First-principles data

Compound & Symmetry & Theory & Isotropic shear modulus [GPa] & Isotropic Young's modulus [GPa] & Isotropic Poisson's ratio & Elastic constant C11 [GPa] & Elastic constant C12 [GPa] & Elastic constant C13 [GPa] \\
\hline
manganese tetraboride & P2$_{1}$/c & r²SCAN0 & 286 & 645 & 0.126 & 593 & 77.0 & 97.7 \\